Computed values

crystal  symmetry  functional  remark  result
AlTa2C MAX phase  -  DFT-r2SCAN  -  elastic constant C11 358 GPa; elastic constant C13 135 GPa; elastic constant C33 351 GPa
inverse spinel In2MgS4  Imma  optB88-vdW  in the model cell's axes, which needn't be the real crystal's  elastic constant C11 117 GPa; elastic constant C12 33.7 GPa; elastic constant C13 58.9 GPa; elastic constant C33 86.3 GPa; elastic constant C44 37.8 GPa; elastic constant C66 13.7 GPa